Simulation summary

At the PBE level, ScMnRh₂ (Fm3̄m) shows a formation energy per atom of -0.59 eV atom⁻¹. According to r2SCAN, BaGa2GeS6 (P1) has a volume of 23.7 A^3/atom. According to PBE, AlV2O4 (Fd-3m) has a density of 4.51 g/cc, a decomposition energy ΔEd (compound minus competing phases) of 40 meV per atom, an energy of cohesion of 6.22 eV atom⁻¹ and a DOS at EF of 0.41 per eV per atom. At the r2SCAN level, BaMn₂SbP (I4mm) shows a volume of 24.6 A^3/atom. At the r2SCAN level, Cs₂AgRhCl₆ (Fm3̄m) shows an electronic dielectric permittivity εel (r2SCAN meta-GGA) of 4.98. According to PBE, Ce₂Mn₂Cu₁₅ (R3̄m) has a density of 8.19 g/cc, a decomposition energy ΔEd (compound minus competing phases) of 50 meV per atom, an energy of cohesion of 3.69 eV atom⁻¹ and a DOS at EF of 1.24 per eV per atom. According to r²SCAN+U, BaCo₄SnO₇ (F4̄3m) has a density of 5.95 g/cc and a decomposition energy ΔEd (compound minus competing phases) of 16 meV per atom. According to PBE, Ba₂PdTeO₆ (Fm3̄m) has a calculated energy band gap of 0.00 eV. At the PBE level, K₂Be₃S₄ (C222) shows a net spin moment of 0.00 μB per atom. At the r²SCAN, on the structure from r²SCAN level, Cs₂ZrF₆ (P3̄m1) shows a high-frequency dielectric constant calculated with r2SCAN of 2.25. At the r2SCAN level, Rb₂Pb(TeO₃)₂ (R3̄m) shows a volume of 20.8 A^3/atom. At the r²SCAN+U level, ZnMnO₂ (Pmn2₁) shows a formation energy per atom of -1.83 eV atom⁻¹. According to DD-r²SCANH with spin-orbit coupling, CsPt₂O₃ (P3̄m1) has an Eg^dir − Eg (DD-r2SCANH) of 0.30 eV. At the r2SCAN level, VCrB₄ (R3m) shows a maximum on-site magnetic moment of 0.73 μB, a magnetization of 0.00 T, a magnitude of the spin polarization at the Fermi level of 0.0 % and an energetic preference for ferromagnetism over the lowest-lying alternative ordering of -22 meV per magnetic atom. At the r2SCAN level, Co2NbO6 (P42/mnm) shows a volume of 9.7 A^3/atom. According to PBEsol+DMFT at 600 K with a fixed double counting, paramagnetic, BaCo4S4 (Cmmm) (double counting: fixed, kelvin: 600) has a DMFT gap in the paramagnetic phase of 0.0 eV, a m*/m_DFT from DMFT of 2.8, a γ_DMFT per f.u. of 151.6 mJ/(mol K²), a largest persistent on-site moment along one axis in the paramagnetic DMFT solution of 1.3 μB and a largest DMFT instantaneous local moment m_inst along the spin quantisation axis of 1.81 μB.